Simulation summary

At the r2SCAN on r2SCAN+rVV10 geometries level, a surface Mo atom (bonded to 10 Mo, and to O and N of the adsorbate; 0.1 Å above the adsorbate-free surface's top heavy atom) beside intact adsorbed Co(CO)3(NO) on bare Mo(110) (coverage 0.89 per nm²) shows a net Bader charge of the molybdenum atom in the ground state of 0.46 e and a Q_Bader of Mo (final state, incl. core-hole charge) of 0.00 e.